Task: estimate the r²SCAN result for Ga5AlP6 (C222).
Answer: unit cell dimension a 5.457 Å, unit cell dimension b 16.37 Å, unit-cell parameter c 5.457 Å, calculated density 3.826 g/cc, mean nearest-neighbor separation 2.362 Å and shortest Ga–X distance (X in the first shell) 2.361 Å

Q: What does PBEsol give for orthorhombic HfN3NbTi (Imm2)?
A: The unit cell dimension a is 3.086 Å, the unit cell dimension b is 4.358 Å, the unit-cell parameter c is 9.319 Å, the calculated density is 9.575 g/cc and the mean nearest-neighbor separation is 2.156 Å.

Task: estimate the PBE result for tetragonal Al2O6PbTi (P4/mmm) (at 10 GPa).
Answer: unit cell dimension a 3.652 Å, unit-cell parameter c 7.332 Å, calculated density 6.876 g/cc, mean nearest-neighbor separation 1.958 Å, shortest Pb–X distance (X in the first shell) 2.583 Å and longest Pb bond length in the first coordination shell 2.788 Å

Q: What does r2SCAN+rVV10 give for 3R graphite (C) ((0001) in-plane biaxial strain of -2%)?
A: The unit cell dimension a is 2.408 Å, the unit-cell parameter c is 9.976 Å, the calculated density is 2.388 g/cc, the mean nearest-neighbor separation is 1.390 Å, the shortest C–X distance (X in the first shell) is 1.390 Å and the longest C bond length in the first coordination shell is 1.390 Å.
Experiment gives unstrained C (graphite, rhombohedral (β), R-3m) a = 2.46, c = 10.1 Å. Experiment gives unstrained C (phase not stated) a density of 2.25 g/cm³.